DFT results

beta-gallium(II) selenide [P6_3/mmc], (0001) in-plane biaxial strain of +2.4% / PBE+D3(BJ) / m_h* (harmonic average over directions) 0.114 mₑ / strain-induced change in total energy 8.769 meV atom⁻¹ / average in-plane normal stress (+ tensile, − compressive) 2.416 GPa; vs lab value: unstrained GaSe (hexagonal, P63/mmc): hole mass = 0.2 m_e (along c)
Pb2SnTiO6 [Fm-3m] / PBE / m_h* (harmonic average over directions) 0.541 mₑ / Hill shear modulus 61.05 GPa / VRH-averaged elastic modulus E 161.5 GPa
W2Se3S, sheet, +0.5% biaxial strain in its plane / PBEsol / m_h* (harmonic average over directions) 0.435 mₑ / strain-induced change in total energy 0.617 meV atom⁻¹ / mean in-plane stress (σ_xx + σ_yy)/2 (negative in compression) 0.789 N/m
ordered CdS0.5Se0.5 [P-4m2], cell parameters taken from Hg2SSe / PBEsol / m_h* (harmonic average over directions) 0.196 mₑ
Sn2GeSiO8 [C2/m] / LDA / m_h* (harmonic average over directions) 1.325 mₑ
ordered CuIn0.5Ga0.5O2 [C2/m], -1% uniaxial strain parallel to [001] / LDA (remark: doubtful) / m_h* (harmonic average over directions) 2.311 mₑ
ordered HfGe0.5Si0.5O4 [C2] / PBE (remark: doubtful) / m_h* (harmonic average over directions) 2.448 mₑ
ordered LiTa0.5Nb0.5O3 [C2], +2% uniaxial strain parallel to [010] / PBEsol / m_h* (harmonic average over directions) 1.469 mₑ / strain-induced change in total energy 2.165 meV atom⁻¹ / applied uniaxial stress (σ > 0 for tension) 3.299 GPa
ordered CuCl0.25I0.75 [Cm] / PBE / m_h* (harmonic average over directions) 0.498 mₑ
LaYAl2O6 [P4/mmm] / PBEsol (remark: doubtful) / m_h* (harmonic average over directions) 0.771 mₑ
Hf2TiVO8 [Cm], -1.5% uniaxial strain parallel to [001] / r²SCAN (remark: doubtful) / m_h* (harmonic average over directions) 6.561 mₑ
Al2Ga2SiO8 [C2/m] / PBEsol / m_h* (harmonic average over directions) 3.089 mₑ